Computed values

Formula & Case & Functional & Remark & E$_{rel}$ w.r.t. monoclinic P21/c bulk and H$_{2}$O(g) at 0 K [meV per cation] \\
\hline
a free-standing (101) film of 8 cation layers cut from monoclinic (P21/c) Hf0.5Zr0.5O2 & Hf and Zr in alternate planes, with 3 H2O taken up on each face per 41 Å² cell & LDA on r2SCAN+rVV10 geometries & not checked against measurements & -71.2 \\